crystal; symmetry; case; functional; remark; result
amorphous oxide of In and Ga in the atomic ratio 2:1; -; O atom (neighbours In at 2.07 Å (which has 6 O), In at 2.09 Å (6 O), In at 2.13 Å (6 O)), pristine structure from quench run 7, 1 eV line broadening, absolute energy scale set by the measured peak of ZnO; r2SCAN with half a core hole; "not checked against measurements; a learned potential made the glass"; "O K-edge absorption cross section at the 1st of 4 peaks 0.90 Mb; O K-edge XAS peak cross-section (peak 2 of 4) 0.83 Mb; O K-edge XANES peak cross-section (peak 3 of 4) 0.79 Mb; O K-edge absorption cross section at the 4th of 4 peaks 0.56 Mb"
the reaction HF* → F* + H* on Rh(111) precovered with 11.9 F per nm²; -; 1.01 nm² cell; rev-vdW-DF2; "this method missed its lab check on clean surfaces' barriers; the barrier may be too high, as the path starts above the reactants' lowest state; a lower path, on which other bonds change too, may exist; only an estimate, as no saddle converged; it binds differently on the clean surface"; change in transition-state energy from the clean surface, with both energies relative to the gas 1.54 eV
thermal ALD of Cu on Cu(111) from [Cu(Me-amd)]2, then O3, then H2; -; doses: 10 Pa for 2 s then 100 Pa for 10 s then 100 Pa for 10 s, with 5 s purges, Me-amd: N,N'-dimethylacetamidinate; a mean-field microkinetic model on optB88-vdW//rev-vdW-DF2 (worse than guessing on published processes); "this model missed its lab check; the precursor already loosens a ligand as it lands; the model has no sink for the precursor's carbon, so any that stays limits growth; saturation is unsure, as dense layers rebuild the surface; unlimited, CVD-like growth from an endless supply of gas; not yet steady"; net Cu gain per ALD cycle at a substrate temperature of 200 °C 36 atoms/nm²
CO-precovered Ru(0001) (9.8 CO per nm²) with adsorbed CH2OH; -; 1.02 nm² of surface per periodic cell; r2SCAN+rVV10//rev-vdW-DF2; the same calculation in rev-vdW-DF2 missed its lab check on clean surfaces; "formation energy relative to CH4(g), H2O(g) and H2(g) 0.74 eV; shift in adsorption energy vs. the clean surface (positive if weaker) 0.00 eV"
otherwise H-saturated Si(110) surface; -; band of the scissor of PH2 bonded to Ge (one mode per cell) at the reacting site after the step PH3(g) → PH2* + H* (at two bonded surface atoms (bare Ge and bare Ge)), cell covering 1.3 square nanometres; GGA-PBEsol; the product may have lower forms; harmonic frequency 1020 cm⁻¹
GaF3(01-12) surface at a six-coordinate site; -; reaction Ga(NMe2)* + 2 F* → Ga vacancy + GaF2(NMe2)(g) at a top Ga atom (originally bonded to 6 F), simulation cell with a 2.01 nm² cross-section parallel to the surface; RPBE//r2SCAN+rVV10; "not checked against measurements; a state may be metastable"; E_des of the etch product 1.45 eV
zinc-blende GaSb; F-43m; vacancy on Sb's site, charge +1, no free-carrier scattering, 1e20 defects/cm³; r2SCAN + T-matrix and Boltzmann transport; "this method missed its lab check on dopants that give free carriers; the defect's scattering is probably a little low; a lower structure may have been missed; this charge state may not be the stable one"; "average inverse relaxation time for phonon-defect scattering at 0.5 THz 0.71 ns⁻¹; average inverse relaxation time for phonon-defect scattering at 1 THz 22 ns⁻¹; average inverse relaxation time for phonon-defect scattering at 1.5 THz 99 ns⁻¹; average inverse relaxation time for phonon-defect scattering at 2 THz 110 ns⁻¹; average inverse relaxation time for phonon-defect scattering at 3 THz 120 ns⁻¹"
N1 Ti1; Fm-3m; ordered substitutional alloy with Hf occupying 1/8 of the Ti sites, neutral Ti7HfN8 cell of symmetry Fm-3m, in tension along [100], other stresses relaxed; r²SCAN; -; "min. Ti-N distance at max. stress (neighbors defined at zero strain) 2.05 Å; d_max(Ti–N) at peak stress over pairs that are neighbors at zero strain 2.47 Å; min. Hf-N distance at max. stress (neighbors defined at zero strain) 2.14 Å; d_max(Hf–N) at peak stress over pairs that are neighbors at zero strain 2.40 Å"
gas-phase reaction Rh(EtCp)(CO)2 + OH ⟶ Rh(cyclo[C(CHCH3)CHCHCHCH])(CO)2 + H2O, an abstraction; -; -; ωB97M-V//ωB97X-D3(BJ); this method missed its lab check on transition metals' reaction enthalpies; "heat of reaction ΔH at 298 K -120.2 kJ mol⁻¹; free enthalpy of reaction ΔrG at 100 °C and 1 bar -125.8 kJ mol⁻¹; free enthalpy of reaction ΔrG at 200 °C and 1 bar -127.2 kJ mol⁻¹; free enthalpy of reaction ΔrG at 300 °C and 1 bar -128.6 kJ mol⁻¹; free enthalpy of reaction ΔrG at 400 °C and 1 bar -130.0 kJ mol⁻¹"
adsorbate-free monoclinic ZrO2(001); -; etch step HCl(g) → Cl (on 2 Zr) + H (on 1 O), with the surface's O-Zr formed (HCl splitting its H-Cl bond, starting over Zr and O), computational cell spanning 1.07 nm² in the surface plane; HSE06-D3(BJ)//r2SCAN+rVV10; "not checked against measurements; other bonds change too; the surface is metastable, as it has a lower form"; lowest-energy-product ΔE for the same dissociation, from separated reactants, bonding may differ from the equation -2.87 eV
SiO2/Al0.25Ga0.75N stack with interfaces on the polar Al0.25Ga0.75N faces; -; "Al atom (bonded to 4 N at 1.89 to 1.92 Å; 5.6 Å from the defect's centre; 3.9 Å into the Al0.25Ga0.75N from the interface at the N face (000-1) of Al0.25Ga0.75N) at interstitial H (charge +1; 5.1 Å into the Al0.25Ga0.75N from the interface at the N face (000-1) of Al0.25Ga0.75N) in a stack"; PBEsol ΔSCF on HSE06 geometries; "atoms' shifts narrowly missed their lab check; one small model of the interface; the frozen core made Al's shifts 12% off in test molecules"; final-state component of the Al 2p CLS vs. the same atom in the defect-free cell -0.02 eV
NF3 on the bare InP(110) surface; -; adsorbed as the whole molecule, 0.68 per square nanometre; HSE06-D3//r2SCAN+rVV10; "the same calculation in r2SCAN+rVV10 missed its lab check; at best metastable, as a reacted form is lower in r2SCAN+rVV10"; adsorption energy E_ads (negative = exothermic) -0.22 eV
wurtzite GaN; P63mc; As on N's site next to Li on Ga's site, charge -1, spin 1/2, about C3v symmetry, nucleus: Ga with 4 N at 1.90 to 1.97 Å and 1 Li at 2.64 Å, 4.64 Å from the atom with the most spin, mean of 3 alike; HSE; the isotropic part lacks core polarization; "principal value of A(⁶⁹Ga) closest to zero -2.64 MHz; ⁶⁹Ga principal hyperfine coupling constant (second largest in magnitude) -2.86 MHz; largest-magnitude principal value of the ⁶⁹Ga hyperfine tensor 6.55 MHz"
hydroxylated wurtzite ZnO(0001), with 5.6 bridging OH per nm²; -; etch step *Zn + *OH + HF(g) + H2O(g) → *Zn-F + H2O(g) + H2O(g) (HF turning OH into H2O, with H2O as the proton's relay), 1.08 nm² cell; r2SCAN+rVV10; "other bonds change too; the polar slab has an unscreened field; the saddle covers only a later part of the step"; out-of-plane dipole change per cell at the transition state (relative to the surface before reaction, positive outwards) -0.50 e Å
a shorted capacitor of polar (Pca21) Hf0.5Zr0.5O2 (001) between Ti-ended TiN(111) electrodes; -; 8 cation planes thick, ordered alloy, rock-salt TiN strained to fit the film, abrupt single-domain model, polarization counted from cubic fluorite, with 1/2 F added for each outermost cation at its top interface; r2SCAN+rVV10; "not checked against measurements; sensitive to spin"; ΦBn(P↑) − ΦBn(P↓), averaged over both interfaces 0.34 eV
α-cristobalite SiO2(101) with 4.9 single silanols per nm²; -; "reaction O-SiH2Me* + O3 → O-SiHMe(OOOH)* (oxidant's insertion; following O-H* + SiH3Me → O-SiH2Me* + H2; the grafted Si is bonded to one O of the surface), 1.63 nm² cell"; HSE06-D3(BJ)//r2SCAN+rVV10; "not checked against measurements; one determinant describes ozone poorly"; "transition-state energy relative to the adsorbed state 0.32 eV; TS energy vs. separated reactants 0.05 eV; activation energy of the reverse reaction 3.70 eV; overall reaction barrier, maximum energy rise from any state to a subsequent state 0.32 eV"
bare bixbyite In2O3(111); -; "surface O atom (bonded to 3 In, and to B of the adsorbate; 0.2 Å above the adsorbate-free surface's top heavy atom) beside reacted BCl3 (split into BCl2 (on O) and Cl (on In)), coverage 0.56 per nm²"; r2SCAN+rVV10; other products may be lower; "shortest O–In bond length 2.34 Å; maximum O–In bond length 2.38 Å; bond length between surface O and adsorbate B 1.35 Å"
surface reaction SiH3CH3_ads → SiH2CH3_ads + H_ads on C54-type TiSi2(131) terminated by both Si and Ti atoms (axis convention a < b < c); -; -; optB88-vdW//rev-vdW-DF2; the same calculation in rev-vdW-DF2 missed its lab check; "forward barrier Ea,fwd, referenced to the adsorbed reactant 0.11 eV; apparent activation energy relative to the gas-phase reactant -0.99 eV"
reaction NiCl2* + Si* → NiCl* + SiCl* on Ni-terminated δ-Ni2Si(100) (axes b < a < c) precovered with 13.4 Si per nm²; -; 1.05 nm² of surface per periodic cell; r2SCAN+rVV10//rev-vdW-DF2; "the same calculation in rev-vdW-DF2 missed its lab check on clean surfaces' barriers; the surface itself rearranges; it may split as it lands; the barrier may be too low, as DFT didn't follow the whole path"; energy barrier measured from the isolated adsorbed reactants 0.36 eV
GaN:Pb (P63mc, [Pb] = 1.2×10²¹ cm⁻³, 2.78% of Ga sites); -; non-SOC calculation, ordered array of neutral impurities, host at its undoped r2SCAN lattice constants; HSE06 on r2SCAN geometries; not checked against measurements; "calculated center of gravity of the majority-spin in-gap impurity band relative to the valence-band maximum 2.30 eV; calculated energy of the in-gap impurity band bottom in the majority-spin channel with respect to the valence band edge 1.96 eV; calculated upper edge of the majority-spin impurity band in the gap, measured from the valence band maximum 2.38 eV; in-gap impurity band filling (majority spin) 100 %; Pb-projected weight of the in-gap impurity band (majority spin) 33 %; percentage of the dopant-induced majority-spin band in the gap residing on the atoms next to lead 51 %"
thermal atomic layer deposition of NiSi on NiSi(010) (Ni/Si-terminated, axes b < a < c), first dose Ni(CO)4, second dose SiH2Cl2; -; doses: 10 Pa for 2 s then 100 Pa for 10 s, with 5 s purges; a mean-field microkinetic model on rev-vdW-DF2 (worse than guessing on published processes); "this model missed its lab check; growth from the precursor alone may be false; the model has no sink for the precursor's carbon, so any that stays limits growth; saturation is unsure, as dense layers rebuild the surface; unlimited, CVD-like growth from an endless supply of gas, off the film's composition, with solid C favoured"; "net Ni gain per ALD cycle at a substrate temperature of 400 °C 14000 atoms/nm²; net Si gain per ALD cycle at a substrate temperature of 400 °C 49 atoms/nm²"
OH(ad) on a Mo(110) slab preloaded with 2.3 acac ligands per nm²; -; 1.75 nm² cell, acac: acetylacetonate; r2SCAN+rVV10//rev-vdW-DF2; "the same calculation in rev-vdW-DF2 missed its lab check on clean surfaces; the layer rearranges into a lower form than its reference; the clean surface's cell may differ in width"; shift in adsorption energy vs. the clean surface (positive if weaker) 0.20 eV
lone Ir adatom on an octahedrally coordinated (1T) HfS2 monolayer; -; -; r2SCAN+rVV10; -; "dTS(ad–S), shortest, lowest-barrier hop 2.25 Å; adatom height at the transition state of the easiest hop, relative to the clean surface's outermost atom 0.04 Å; Bader charge at the transition state of the lowest-barrier hop -0.20 e; unsigned Hirshfeld spin moment of the adatom in the transition state for the easiest hop 0.50 μB"
w-AlN; -; hydrogen interstitial adjacent to a hafnium-for-aluminum substitution, net charge 0 e; r²SCAN; such values missed their lab check, which had only other elements; "initial-state Al 2p core-level shift (CLS) in binding energy vs. pristine bulk, mean over 2 atoms 2.3 Å from the defect centre -0.02 eV; initial-state Al 2p core-level shift (CLS) in binding energy vs. pristine bulk, mean over 2 atoms 2.8 Å from the defect centre 0.13 eV; initial-state shift in Al 2p core-electron binding energy (ΔCEBE) from its perfect-crystal value, for a single atom 3.3 Å from the defect center 0.04 eV; initial-state shift in Al 2p core-electron binding energy (ΔCEBE) from its perfect-crystal value, for a single atom 3.5 Å from the defect center -0.03 eV; initial-state shift in Al 2p core-electron binding energy (ΔCEBE) from its perfect-crystal value, for a single atom 4.5 Å from the defect center -0.22 eV; initial-state shift in Al 2p core-electron binding energy (ΔCEBE) from its perfect-crystal value, for a single atom 4.7 Å from the defect center -0.16 eV"
MgO; Fm-3m; Pd on Mg's site, charge +1, spin 1/2, about D4h symmetry, nucleus: Mg with 6 O at 2.07 to 2.20 Å, 4.24 Å from the atom with the most spin, mean of 4 alike; HSE; the isotropic part lacks core polarization; "²⁵Mg isotropic hyperfine coupling constant -0.57 MHz; anisotropic ²⁵Mg hyperfine coupling constant b (A∥ = a + 2b) -0.11 MHz"
the aqueous cleavage of the Ge-Si bond of Ge(OH)-Si at a corner of a ten-atom cage cut from silicon and capped with H, as on a (111) face, with Si elsewhere (a cluster model of SiGe) by OH⁻; -; 3 further explicit waters, etchant at 1 mol/L, associative path; PBE0-D3(BJ)/SMD//B3LYP-D4; "this method missed its lab check; the change with temperature is unreliable; ωB97M-V's barriers for Ge and SiGe are far above those from measured etch rates"; log10(k_Eyring/s⁻¹) per bond at 80 °C with 1 mol/L etchant -2.9
amorphous oxide of In and Ga in the atomic ratio 1:1; -; "O atom (bonded to 4 In; 2.23 Å from the defect) at interstitial H (charge -1; as H on metal; nearest metals Ga at 1.5 Å, In at 2.0 Å, In at 2.8 Å, Ga at 3.1 Å and In at 3.5 Å)"; r²SCAN; "not checked against measurements; a learned potential made the glass; usually not the lowest form at this charge; without the cell's charged background, about 0.2 eV higher per unit of positive charge; with the core hole its sign may differ"; "initial-state O 1s core-level binding energy shift relative to the O average in the defect-free film -0.21 eV; initial-state O 1s core-level shift (CLS) from the same atom's binding energy in the pristine structure -0.05 eV"
hydroxylated m-HfO2(001) at a bridging OH coverage of 7.6 nm⁻²; -; "surface Hf atom (bonded to 6 O, and to Cl of the adsorbate; 1.1 Å below the adsorbate-free surface's top heavy atom) beside the adsorbed product of the step O-H* + O-HfCl3* → (O)2HfCl2* + HCl (earlier: HfCl4 binds at O-H and loses Cl as HCl), adsorbed at an areal density of 0.95/nm²"; HSE06 ΔSCF on r2SCAN+rVV10 geometries; "its lab check passed, but had no case like this; the product may have lower forms; less sure for a transition metal in a compound"; Hf 4f7/2 binding energy shift relative to the substrate peak 0.49 eV
reaction in which water breaks the Si-F bond of aqueous Si(OH)3-F; -; associative reaction in pure water with 2 more waters included explicitly; ωB97M-V/SMD//B3LYP-D4; "this method missed its lab check; in ωB97M-V/SMD it lies below a neighboring minimum, so is no barrier from that side"; ΔG(TS2, 2 H transfers) vs. separated reactants at 25 °C 63.9 kJ mol⁻¹
elementary step CH2CHN(CH2)CH2* + * → CH2CHNCH2* + CH2* on Al-terminated Ni2Al3(10-11); -; -; r2SCAN+rVV10//rev-vdW-DF2; not checked against measurements; ΔEr (each adsorbed species calculated separately) -0.94 eV
gaseous Se(NH2)(NHtBu); -; name: amido(tert-butylamido)selenium; binary-encounter-Bethe (BEB) theory on Hartree-Fock orbitals with an ωB97M-V threshold; not checked against measurements; peak position of the electron-impact ionization cross section 74 eV
single Al adatom on clean RuO2(110); -; -; transition-state theory on rev-vdW-DF2; the same calculation in r2SCAN+rVV10 missed its lab check on barriers; "hop frequency per pathway in the easiest direction at 25 °C 210000 s⁻¹; hop frequency per pathway in the easiest direction at 100 °C 1.1e+07 s⁻¹; hop frequency per pathway in the easiest direction at 250 °C 1e+09 s⁻¹; hop frequency per pathway in the easiest direction at 400 °C 1.3e+10 s⁻¹"